formula  space group  system  method  remark  result
Al1 Os1  No. 221  Vac_Os  r²SCAN  not checked against measurements; uses lower magnetic states in which it wasn't relaxed  ΔVm 3.7 Å³; ν0 (Vineyard) 0.74 THz; imaginary mode frequency at the transition state (absolute value) 2.5 THz
PdSi  Pnma  interstitial Si  r²SCAN  not checked against measurements; its lowest form is Si on Pd's site plus Pd interstitial  saddle-point volume minus initial-state volume for a jump along c -2.6 Å³; Vineyard prefactor of the jump rate, c-axis hop 190 THz; magnitude of the imaginary frequency at the saddle point along c 1.8 THz
Al3 Zr1  No. 139  Al_Zr–V_Zr defect complex, tetragonal D0₂₃ phase, Pearson symbol tI16  r²SCAN  not checked against measurements; a lower path may exist  saddle-point volume minus initial-state volume for a jump along c 5.9 Å³; magnitude of the imaginary frequency at the saddle point along c 3.6 THz
Hf1 Si1  No. 62  Vac_Hf  r²SCAN  not checked against measurements  saddle-point volume minus initial-state volume for a jump along b 6.2 Å³; Vineyard prefactor for migration along b 18 THz; unstable-mode frequency (magnitude) at the saddle point for diffusion along the b axis 2.4 THz
Hf2 Si1  No. 140  Vac_Si  r²SCAN  not checked against measurements  saddle-point volume minus initial-state volume for a jump along c 3.3 Å³; Vineyard prefactor of the jump rate, c-axis hop 24 THz; magnitude of the imaginary frequency at the saddle point along c 5.6 THz
Nb1 Si2  No. 180  Vac_Si  r²SCAN  not checked against measurements  migration volume in the basal plane 2.2 Å³; ν* (Vineyard), ⊥ c 3.9 THz; modulus of the saddle-point imaginary phonon frequency for migration perpendicular to the c axis 2.3 THz
Ru2 Si1  No. 62  Si_i  r²SCAN  not checked against measurements; a lower path may exist  activation volume for migration along the a axis -0.1 Å³; attempt frequency for hops along the a axis (Vineyard theory) 9.1 THz; magnitude of the imaginary frequency at the saddle point for migration along a 1.9 THz
Zr4Al3  P6/mmm  Zr on Al's site paired with one Al vacancy  r²SCAN  not checked against measurements; a lower path may exist; uses lower magnetic states in which it wasn't relaxed  saddle-point volume minus initial-state volume for a jump along c 22.2 Å³; Vineyard prefactor of the jump rate, c-axis hop 50 THz; magnitude of the imaginary frequency at the saddle point along c 2.0 THz
Si1 Zr2  No. 140  Zr_i  r²SCAN  not checked against measurements; a lower path may exist  migration volume in the basal plane 1.7 Å³; ν* (Vineyard), ⊥ c 5.0 THz; modulus of the saddle-point imaginary phonon frequency for migration perpendicular to the c axis 1.7 THz
W  No. 229  Vac_W  r²SCAN  not checked against measurements  ΔVm 0.8 Å³; ν0 (Vineyard) 19 THz; imaginary mode frequency at the transition state (absolute value) 0.9 THz